surface SiH$_3$N(CH$_3$)$_2$ splitting into N(CH$_3$)$_2$ and SiH$_3$, all adsorbed, on Co/Si-terminated CoSi(100) precovered with 1.9 C5H5 (Cp) per nm², in-plane cell area 1.56 nm² | harmonic transition-state theory on rev-vdW-DF2 (remark: this method missed its lab check on clean surfaces' barriers; it may split as it lands; may be too fast, as any rise to the separated fragments isn't counted) | log10 of the forward rate constant in s⁻¹ (200 °C) 1.7 | log10 of the forward rate constant in s⁻¹ (300 °C) 3.7 | log10 of the forward rate constant in s⁻¹ (400 °C) 5.1
the reaction Ni(CO)* → Ni* + CO* on Ni-terminated δ-Ni2Si(100) (axes b < a < c) precovered with 15.3 Si per nm², 1.05 nm² cell | harmonic transition-state theory on rev-vdW-DF2 (remark: this method missed its lab check on clean surfaces' barriers; the barrier may be far too high, as the path may not begin at the reactant's lowest pose) | log10 of the forward rate constant in s⁻¹ (200 °C) 3.2 | log10 of the forward rate constant in s⁻¹ (300 °C) 4.8 | log10 of the forward rate constant in s⁻¹ (400 °C) 6.0
reaction HCOOH* → HCO* + OH* on Ru(0001) precovered with 1.3 dmbd per nm², 1.59 nm² cell, dmbd: 2,3-dimethylbutadiene | harmonic transition-state theory on r²SCAN+rVV10//rev-vdW-DF2 (remark: the same calculation in rev-vdW-DF2 missed its lab check on clean surfaces' barriers) | log10 of the forward rate constant in s⁻¹ (200 °C) 11.2 | log10 of the forward rate constant in s⁻¹ (300 °C) 11.4 | log10 of the forward rate constant in s⁻¹ (400 °C) 11.6
N$_2$O* → NO* + N* on Rh(111) at a MeCp precoverage of 1.9 nm⁻², in-plane cell area 1.57 nm² | harmonic transition-state theory on RPBE//rev-vdW-DF2 (remark: the reactant is unbound in this method, so this means little) | log10 of the forward rate constant in s⁻¹ (200 °C) 6.8 | log10 of the forward rate constant in s⁻¹ (300 °C) 7.8 | log10 of the forward rate constant in s⁻¹ (400 °C) 8.5
step TiBr$_4$* + SiCl$_3$* → TiBr$_3$* + SiBrCl$_3$* on the Si/Ti-terminated (131) facet of C54-TiSi$_2$ (axes a < b < c) | harmonic transition-state theory on r²SCAN+rVV10//rev-vdW-DF2 (remark: the same calculation in rev-vdW-DF2 missed its lab check on barriers; further bonds break past the saddle) | log10 of the forward rate constant in s⁻¹ (300 °C, per site at unit coverages) -0.2 | log10 of the forward rate constant in s⁻¹ (400 °C, per site at unit coverages) 2.0
the reaction NH3* + O* → NH2* + OH* on Ir(111) precovered with 9.7 O per nm², 1.03 nm² cell | harmonic transition-state theory on rev-vdW-DF2 (remark: this method missed its lab check on clean surfaces' barriers; the layer rearranges into a higher form than its reference, and a lower one may exist; the search may have missed a lower arrangement of the layer) | log10 of the forward rate constant in s⁻¹ (200 °C, per site at unit coverages) 7.1 | log10 of the forward rate constant in s⁻¹ (300 °C, per site at unit coverages) 8.2 | log10 of the forward rate constant in s⁻¹ (400 °C, per site at unit coverages) 8.9 | log10 of the backward rate constant in s⁻¹ (300 °C, per site at unit coverages) 12.8
surface reaction Rh(CH$_2$CHCH$_2$)(CO)$_2$* ⟶ Rh(CH$_2$CCH$_2$)(CO)$_2$* + H* over Si-terminated MnP-type RhSi (011) (b < a < c) bearing 12.6 Si per nm² of precoverage, in-plane cell area 1.58 nm² | harmonic transition-state theory on rev-vdW-DF2 (remark: this method missed its lab check on clean surfaces' barriers; an adsorbed state may be short-lived; the barrier may be too high, as the path starts above the reactants' lowest state; the search may have missed a lower arrangement of the layer; may be too fast, as any rise to the separated fragments isn't counted) | log10 of the forward rate constant in s⁻¹ (200 °C) -6.2 | log10 of the forward rate constant in s⁻¹ (300 °C) -2.7 | log10 of the forward rate constant in s⁻¹ (400 °C) -0.3
reaction Ni(CH3N(CH3)CH2C(CH3)O)(dmap)* → Ni(dmap)* + CH3N(CH3)CH2C(CH3)O* on Al-terminated NiAl(100), dmap: 1-dimethylamino-2-propoxide | harmonic transition-state theory on optB88-vdW//rev-vdW-DF2 (remark: the same calculation in rev-vdW-DF2 missed its lab check on barriers; close to its periodic image, so may depend on the cell's size; an earlier saddle may be higher) | log10 of the forward rate constant in s⁻¹ (200 °C) 6.5 | log10 of the forward rate constant in s⁻¹ (300 °C) 7.6 | log10 of the forward rate constant in s⁻¹ (400 °C) 8.4
reaction Ta(NH2)Cp2* + H* → Ta(NH2)(Cp)* + CpH* on N-terminated ε-TaN(10-11) | harmonic transition-state theory on optB88-vdW//rev-vdW-DF2 (remark: the same calculation in rev-vdW-DF2 missed its lab check on barriers; only an estimate, as no saddle converged) | log10 of the forward rate constant in s⁻¹ (200 °C, per site at unit coverages) -6.3 | log10 of the forward rate constant in s⁻¹ (300 °C, per site at unit coverages) -2.9 | log10 of the forward rate constant in s⁻¹ (400 °C, per site at unit coverages) -0.5 | log10 of the backward rate constant in s⁻¹ (300 °C, per site at unit coverages) -4.5
SiH$_3$N(CH$_3$)$_2$* → N(CH$_3$)$_2$* + SiH$_3$* on Si-terminated NbSi$_2$(10$\bar{1}$2) with 3.9 CH$_3$O nm⁻² preadsorbed, in-plane cell area 1.53 nm² | harmonic transition-state theory on rev-vdW-DF2 (remark: this method missed its lab check on clean surfaces' barriers; an adsorbed state may be short-lived; only an estimate, as no saddle converged; may be too fast, as any rise to the separated fragments isn't counted; further bonds break past the saddle) | log10 of the forward rate constant in s⁻¹ (200 °C) 11.7 | log10 of the forward rate constant in s⁻¹ (300 °C) 11.9 | log10 of the forward rate constant in s⁻¹ (400 °C) 12.0
the reaction Hf(CH3O)(MeCp)2N* → Hf(CH3O)(MeCp)2* + N* on Hf/N-terminated HfN(100) | harmonic transition-state theory on RPBE//rev-vdW-DF2 | log10 of the forward rate constant in s⁻¹ (200 °C) -18.2 | log10 of the forward rate constant in s⁻¹ (300 °C) -12.8 | log10 of the forward rate constant in s⁻¹ (400 °C) -8.9 | log10 of the backward rate constant in s⁻¹ (300 °C, per site at unit coverages) 10.1
reaction Co(acac)2* → Co(CH3C(O)CHC(CH2)O)(acac)* + H* on Si-terminated CoSi2(111) precovered with 5.4 Cl per nm², 1.49 nm² cell, acac: acetylacetonate | harmonic transition-state theory on optB88-vdW//rev-vdW-DF2 (remark: the same calculation in rev-vdW-DF2 missed its lab check on clean surfaces' barriers; may be too fast, as any rise to the separated fragments isn't counted) | log10 of the forward rate constant in s⁻¹ (200 °C) 3.3 | log10 of the forward rate constant in s⁻¹ (300 °C) 4.7 | log10 of the forward rate constant in s⁻¹ (400 °C) 5.7 | log10 of the reaction probability per collision from the gas (300 °C, if the layer doesn't block it) 0.0